Calculated properties

* antifluorite dirubidium selenide: r2SCAN+rVV10 nearest-neighbour bond length d(Rb–Se) 3.46 Å
* La4SI5 (C2/m): r2SCAN+rVV10 Fermi-level density of states g(EF) in the presence of SOC 0.29 per eV per atom
* Sr2AgHfS5 (Cmc21): DFT (r2SCAN) nearest-neighbour bond length d(Ag–S) 2.38 Å, nearest-neighbour bond length d(Hf–S) 2.48 Å, nearest-neighbour bond length d(Sr–S) 2.96 Å
* C14H23NO2 (P-1, triclinic): r2SCAN+rVV10 shifted to the HSE06 gap long-wavelength limit of the optical refractive index n∞ 1.65, ion-clamped dielectric constant 2.73, index of refraction at 589 nm 1.67, optical birefringence (λ → ∞) 0.073, optical birefringence at 589 nm 0.079, Vd 63
* CePd2Zn3 (P6/mmm, hexagonal): DFT (r2SCAN) density of states at the Fermi energy 0.70 per eV per atom
* Nb4SnTa (C2/m, monoclinic): DFT (r2SCAN) density of states at the Fermi energy 1.01 per eV per atom
* CoO5PdSr2 (Cmc21, orthorhombic): r2SCAN+U ⟨q_Bader⟩(Sr) 1.59 e, ⟨q_Bader⟩(Co) 1.29 e, ⟨q_Bader⟩(Pd) 1.35 e, ⟨q_Bader⟩(O) -1.16 e
* Al4PdRhSc2 (Amm2, orthorhombic): DFT (r2SCAN) width of the hyperbolic frequency range 0.00 eV, average interband ε₂ between 800 and 2500 nm 31
* lead sulphide (PbS) (Cmcm, orthorhombic): GW (G₀W₀@r2SCAN) computed bandgap 1.77 eV; vs observed: PbS (phase not stated): band gap 0.41 eV (bulk value)
* MgSiZn (Pnma, orthorhombic): DFT (r2SCAN) imaginary dielectric function ε2 (interband only) at 0.5 eV 13, imaginary dielectric function ε2 (interband only) at 0.75 eV 10, imaginary dielectric function ε2 (interband only) at 1 eV 6.2, imaginary dielectric function ε2 (interband only) at 1.25 eV 7.0, imaginary dielectric function ε2 (interband only) at 1.5 eV 13, imaginary dielectric function ε2 (interband only) at 2 eV 28
* Al3PtSc2 (P63/mmc, hexagonal): DFT (r2SCAN) optical reflectivity R at 450 nm 48 %, optical reflectivity R at 550 nm 52 %, optical reflectivity R at 633 nm 54 %, optical reflectivity R at 650 nm 54 %
* FeHfMgSc (P4mm, tetragonal): DFT (r2SCAN) ⟨q_Bader⟩(Sc) 1.24 e, ⟨q_Bader⟩(Mg) 0.73 e, ⟨q_Bader⟩(Hf) 0.16 e, ⟨q_Bader⟩(Fe) -2.13 e
* YBiO3 (R3c): DFT (r2SCAN) ratio of bulk to shear moduli (K/G) 1.80, longitudinal acoustic velocity 3.41 km/s, transverse speed of sound 1.93 km/s, average sound speed v_avg 2.15 km/s, Debye temperature (ΘD) 254 K, minimum lattice contribution to the thermal conductivity 0.64 W/m·K
* CuNbSe2 (P21/m, monoclinic): DFT (r2SCAN) formation energy -0.70 eV atom⁻¹
* CsMnTe3Y (Cmcm, orthorhombic): r2SCAN+rVV10 formation energy -1.34 eV atom⁻¹
* AgSiSm (P-62m, hexagonal): DFT (r2SCAN) Drude plasma energy ħΩ_p 1.32 eV, rms Fermi velocity ⟨v_F²⟩^(1/2) 3.33 ×10⁵ m/s, electrical resistivity times electron MFP 103 ×10⁻¹⁶ Ω m², lowest free-carrier plasma energy 0.99 eV, largest principal value of ωp 1.81 eV, product of resistivity and electron mean free path along the most favourable axis 64.1 ×10⁻¹⁶ Ω m²
* CaCl6NaTi (C2/c, monoclinic): hybrid DFT (HSE06) computed direct band gap 2.72 eV
* PSc3Se2 (C2/m, monoclinic): DFT (r2SCAN) ⟨q_Bader⟩(Sc) 1.64 e, ⟨q_Bader⟩(P) -2.01 e, ⟨q_Bader⟩(Se) -1.45 e
* Cs2RbNbTe4 (I-42m): hybrid DFT (HSE06) computed bandgap 1.85 eV
* ordered Mg0.5Zn0.5S (I-42d, tetragonal): DFT (r2SCAN) effective mass of electrons 0.25 m_e
* Sc6In2BO (Fm-3m): DFT (r2SCAN) ⟨q_Bader⟩(Sc) 1.45 e, ⟨q_Bader⟩(In) -2.30 e, ⟨q_Bader⟩(B) -2.54 e, ⟨q_Bader⟩(O) -1.58 e
* AsSn2Te3Y6 (C2/m, monoclinic), 119Sn nuclear gamma resonance (NGR) spectrum: r2SCAN+rVV10 isomer shift at Sn nuclei (CaSnO3 or SnO2 standard) 1.87 mm/s, Sn Mössbauer ΔEQ -0.09 mm/s, Vzz(Sn) 1.07 ×10²¹ V/m², EFG asymmetry (Sn) 0.08
* Ga4Mg5Pd (P4/mmm, tetragonal): DFT (r2SCAN) unscreened Drude plasma energy 8.21 eV, minimum unscreened plasma energy over polarizations 7.04 eV, first (lowest) plasmon energy 13.03 eV, localised surface plasmon Q factor (−ε1/ε2) for 633 nm light 3.7, total solar absorptance of an opaque surface 14 %, light transmittance τv of a 10 nm layer 33 %
* GaNi14Ti (P4/mmm, tetragonal): DFT (r2SCAN) ⟨q_Bader⟩(Ti) 1.42 e, ⟨q_Bader⟩(Ni) -0.14 e, ⟨q_Bader⟩(Ga) 0.47 e